Simulation summary

* Zn3In2Se6 (R3): MACE-MPA-0 (machine-learned potential) elastic stiffness constant C44 14.12 GPa, Poisson's ratio from the Hill-averaged bulk and shear moduli 0.297, longitudinal acoustic velocity (polycrystalline average) 3.538 km/s, transverse elastic wave velocity in the polycrystal 1.902 km/s, elastic-constant Debye temperature T_D 211.3 K